Simulation summary

[r²SCAN] Fr4OCl2 [I4/mmm, no. 139]: formation energy = -1.63 eV per atom
[optPBE-vdW] MnCrSe4 [P2/m, no. 10]: formation energy = -0.49 eV per atom
[PBEsol] Ag3Cs3As2 [R-3m, no. 166]: formation energy = -0.34 eV per atom
[r²SCAN+SOC] MoTaTe4 [Pmn2_1, no. 31], 2D sheet, 1 ML (remark: doubtful: it includes the strain energy of another functional's geometry): formation energy = -0.32 eV per atom
[r²SCAN+SOC] Ag2HgSiSe3Te [Cm] (remark: doubtful: it includes the strain energy of another functional's geometry): formation energy = -0.27 eV per atom
[PBEsol] SnCuPdSc [F-43m, no. 216]: formation energy = -0.66 eV per atom
[revTPSS] Cu3NiTeSe3 [R3m] (remark: doubtful: it includes the strain energy of another functional's geometry): formation energy = -0.03 eV per atom
[r²SCAN] IrCo5V6 [Immm, no. 71]: formation energy = -0.24 eV per atom
[MACE-MPA-0 (machine-learned potential)] Pt3Pd3W2 [C222, no. 21]: formation energy = -0.16 eV per atom
[LDA] Al3In2PdY3 [P-62m, no. 189] (remark: doubtful: it includes the strain energy of another functional's geometry): formation energy = -0.70 eV per atom
[HSE06] ZnLaAs2 [P4/nmm, no. 129] (remark: doubtful: it includes the strain energy of another functional's geometry): formation energy = -0.91 eV per atom
[r²SCAN] YRu4Sn6 [I-42m]: formation energy = -0.34 eV per atom